First-principles data

With PBE+D3(BJ), we obtain for NaLiS2 in P3m1 a directional harmonic mean hole mass ⟨1/m_h*⟩⁻¹ of 1.562 m₀.
With DFT (PBEsol), we obtain for Ba4ZrTiSn2O12 in I4/mmm (remark: doubtful) a directional harmonic mean hole mass ⟨1/m_h*⟩⁻¹ of 1.228 m₀.
Calculations on trigonal InAl2P2As in No. 156 with DFT (PBEsol) yield a directional harmonic mean hole mass ⟨1/m_h*⟩⁻¹ of 0.224 m₀, a G_H of 37.65 GPa, a modulus of elasticity (Hill average) of 96.61 GPa, a stiffness matrix element C11 of 130.9 GPa and a stiffness matrix element C12 of 48.30 GPa.
Calculations on a two-dimensional crystal of monoclinic Mo2S3Se in No. 6 (2 ML) with rVV10 yield a directional harmonic mean hole mass ⟨1/m_h*⟩⁻¹ of 1.182 m₀.
Calculations on rhombohedral InGaAl2O6 in No. 146 with LAK (remark: doubtful) yield a directional harmonic mean hole mass ⟨1/m_h*⟩⁻¹ of 1.803 m₀.
With r2SCAN meta-GGA, we obtain for Al12P9Sb2As in Cm a directional harmonic mean hole mass ⟨1/m_h*⟩⁻¹ of 0.319 m₀ and a ΔH_mix relative to Al4P3As (R3m) and Al4P3Sb (R3m) of -0.752 meV/atom.
Calculations on Ge2AsP in Cm with PBE+D3 yield a directional harmonic mean hole mass ⟨1/m_h*⟩⁻¹ of 0.308 m₀.
With DFT (PBE), we obtain for In4AlGaN6 in Cm a directional harmonic mean hole mass ⟨1/m_h*⟩⁻¹ of 0.157 m₀, a G_H of 67.06 GPa, a modulus of elasticity (Hill average) of 173.2 GPa, a maximum phonon frequency at Γ (simulation cell) of 660.2 1/cm, a ΔH_mix relative to In2AlN3 (Cm) and In2GaN3 (Cm) of 1.250 meV/atom and a Poisson's ratio (Voigt–Reuss–Hill average) of 0.292.
Calculations on monoclinic CdZn5TeS2Se3 in No. 8 with DFT-LDA yield a directional harmonic mean hole mass ⟨1/m_h*⟩⁻¹ of 0.246 m₀ and a ΔH_mix relative to CdZn5S3Se3 (Cm) and CdZn5Te3Se3 (Cm) of 13.99 meV/atom.
With DFT-LDA, we obtain for orthorhombic Y4S5O in No. 18 a directional harmonic mean hole mass ⟨1/m_h*⟩⁻¹ of 1.034 m₀.
With r2SCAN meta-GGA, we obtain for MgZnGe2O6 in C2/c (remark: doubtful) a directional harmonic mean hole mass ⟨1/m_h*⟩⁻¹ of 2.622 m₀.
Calculations on a two-dimensional crystal of rhombohedral Sb2SSeTe in No. 160 (2 ML) with DFT-LDA yield a directional harmonic mean hole mass ⟨1/m_h*⟩⁻¹ of 0.291 m₀.
With r2SCAN+D4, we obtain for orthorhombic copper(I) sulfate in No. 70 (remark: doubtful) a directional harmonic mean hole mass ⟨1/m_h*⟩⁻¹ of 2.444 m₀.
Calculations on rhombohedral MgZn4SSe4 in No. 160 with DFT-LDA yield a directional harmonic mean hole mass ⟨1/m_h*⟩⁻¹ of 0.255 m₀.
Calculations on Rb2Pb2Cl3IBr2 in Pmm2 with DFT (PBE) yield a directional harmonic mean hole mass ⟨1/m_h*⟩⁻¹ of 0.213 m₀.
With DFT-LDA, we obtain for monoclinic In4Al2Ga2S3Se5 in No. 6 a directional harmonic mean hole mass ⟨1/m_h*⟩⁻¹ of 0.223 m₀ and a ΔH_mix relative to In4Ga4S3Se5 (Pm) and In4Al4S3Se5 (Pm) of -11.88 meV/atom.